Q: What does r2SCAN give for LaNbSi3 in P63/mmc?
A: The absorption of a small sphere in water (400 to 700 nm) is 9.5 μm²/μm³ and the absorption of a small sphere in water (700 to 1350 nm) is 4.6 μm²/μm³.